Computed values

| Crystal | Space group | Functional | Volume [Å³/atom] |
|---|---|---|---|
| Pb3Mg2S4Se | R3m, No. 160 | MACE-MPA-0 (machine-learned potential) | 24.0 |
| ZrTi3S8 | C222 | GGA-PBE | 21.3 |